Calculated properties

Within optPBE-vdW, ordered Ta₀.₂₅Nb₀.₇₅O₂ (001) (Immm, no. 71) (film thickness 10.5 Å) (remark: doubtful: it includes the strain energy of another functional's geometry) is found to have a surface energy per unit area of 1.2 J m⁻².
Within DFT-PBEsol, the (11-20) surface of Hf2CSb (R-3m) (10.1 Å film) is found to have a surface energy per unit area of 1.9 J m⁻².
The (010) surface of Pb3CdSeTe3 (Amm2) (17.6 Å film) was studied in hybrid DFT (HSE06), where its surface energy per unit area equals 0.3 J m⁻².
Within DFT-PBEsol, MgTi₂C (112̄0) (R3m, no. 160) (film thickness 9.2 Å) is found to have a surface energy per unit area of 2.2 J m⁻².
Within r2SCAN+rVV10, Rb₂NaMnO₄ (010) (P2₁/m, no. 11) (film thickness 8.9 Å) (remark: doubtful: it includes the strain energy of another functional's geometry) is found to have a surface energy per unit area of 0.5 J m⁻².
Within DFT-PBEsol, the (110) surface of Mn2AgAl3 (P4/mmm) (7.8 Å film) is found to have a surface energy per unit area of 1.8 J m⁻².
Within SevenNet-0+D3(BJ) (machine-learned potential), La₄N₂O₃ (010) (C2/m, no. 12) (film thickness 7.3 Å) is found to have a surface energy per unit area of 1.1 J m⁻².
Within DFT-PBEsol, AgZn₄ (110) (C2/m, no. 12) (film thickness 10.5 Å) is found to have a surface energy per unit area of 0.9 J m⁻².
FeNi₅Ga₂ (100) (I4/mmm, no. 139) (film thickness 5.5 Å) was studied in DFT (r2SCAN), where its surface energy per unit area equals 1.9 J m⁻².
SrNiGa₃ (100) (I4mm, no. 107) (film thickness 10.7 Å) was studied in HSE12s (remark: doubtful: it includes the strain energy of another functional's geometry), where its surface energy per unit area equals 1.0 J m⁻².
Within PET-OMAD-S (machine-learned potential), Y₅GeTe₄ (001) (I4/m, no. 87) (film thickness 12.0 Å) is found to have a surface energy per unit area of 0.5 J m⁻².
Within DFT-PBEsol, the (100) surface of Ti8In (I4/mmm) (13.3 Å film) is found to have a surface energy per unit area of 2.3 J m⁻².
HfZrSn (100) (P4/nmm, no. 129) (film thickness 8.2 Å) was studied in PET-MAD-S 1.6 (machine-learned potential), where its surface energy per unit area equals 1.9 J m⁻².
Within hybrid DFT (HSE06), the (110) surface of RuIr4 (I4/m) (12.8 Å film) (remark: doubtful: it includes the strain energy of another functional's geometry) is found to have a surface energy per unit area of 3.7 J m⁻².
The (110) surface of In2F3 (C2/m) (8.2 Å film) was studied in DFT-PBEsol, where its surface energy per unit area equals 0.2 J m⁻².
Within rev-vdW-DF2, NbV₆Mo₂ (001) (C2/m, no. 12) (film thickness 8.7 Å) (remark: doubtful: it includes the strain energy of another functional's geometry) is found to have a surface energy per unit area of 3.0 J m⁻².
Co₄NiCu₂ (112̄0) (R3m, no. 160) (film thickness 3.7 Å) was studied in r2SCAN+rVV10 (remark: doubtful: it includes the strain energy of another functional's geometry), where its surface energy per unit area equals 2.6 J m⁻².
Within DFT-PBEsol, MnFeSi (101̄0) (P6̄2m, no. 189) (film thickness 5.5 Å) is found to have a surface energy per unit area of 2.7 J m⁻².
Within DFT-PBEsol, TiTaAl₄ (010) (Cmcm, no. 63) (film thickness 12.2 Å) is found to have a surface energy per unit area of 1.9 J m⁻².
LuVO₃ (001) (Pnma, no. 62) (film thickness 7.7 Å) was studied in WC (remark: doubtful: it includes the strain energy of another functional's geometry), where its surface energy per unit area equals 1.7 J m⁻².
The (001) surface of CsAlSe2 (C2/c) (5.5 Å film) was studied in DFT-PBEsol, where its surface energy per unit area equals 0.4 J m⁻².
Within HSEsol, ordered Hf₁.₅Zr₀.₅BiP (112̄0) (P3m1, no. 156) (film thickness 3.8 Å) (remark: doubtful: it includes the strain energy of another functional's geometry) is found to have a surface energy per unit area of 1.2 J m⁻².
Li₆S₂Se (101) (I4/mmm, no. 139) (film thickness 15.8 Å) was studied in DFT (r2SCAN) (remark: doubtful: it includes the strain energy of another functional's geometry), where its surface energy per unit area equals 0.5 J m⁻².
Within r2SCAN+SOC, the (110) surface of Sc3HfCu2 (P4/mmm) (9.0 Å film) (remark: doubtful: it includes the strain energy of another functional's geometry) is found to have a surface energy per unit area of 1.4 J m⁻².
Within r2SCAN+SOC, SrLaSi₄ (100) (I4̄m2, no. 119) (film thickness 6.6 Å) (remark: doubtful: it includes the strain energy of another functional's geometry) is found to have a surface energy per unit area of 1.0 J m⁻².
Within DFT-PBEsol, the (100) surface of CaPbO3 (Pnma) (8.9 Å film) is found to have a surface energy per unit area of 1.0 J m⁻².
TaRu₅Si₄ (110) (P4/mmm, no. 123) (film thickness 8.2 Å) was studied in PET-OMAD-S (machine-learned potential), where its surface energy per unit area equals 2.2 J m⁻².
Within r2SCAN+SOC, the (11-20) surface of La2PTe (R3m) (12.7 Å film) (remark: doubtful: it includes the strain energy of another functional's geometry) is found to have a surface energy per unit area of 1.0 J m⁻².
Ti₃TaC₂N₂ (112̄0) (R3̄m, no. 166) (film thickness 7.6 Å) was studied in SevenNet-l3i5 (machine-learned potential), where its surface energy per unit area equals 2.8 J m⁻².
Within HISS, YCo₂Zn (112̄0) (R3m, no. 160) (film thickness 6.0 Å) (remark: doubtful: it includes the strain energy of another functional's geometry) is found to have a surface energy per unit area of 1.3 J m⁻².
The (101) surface of Nb5Se4 (I4/m) (12.9 Å film) was studied in hybrid DFT (HSE06) (remark: doubtful: it includes the strain energy of another functional's geometry), where its surface energy per unit area equals 1.4 J m⁻².
Within EAM (force field), the (001) surface of Ni2Cu (C2/c) (4.0 Å film) is found to have a surface energy per unit area of 1.6 J m⁻².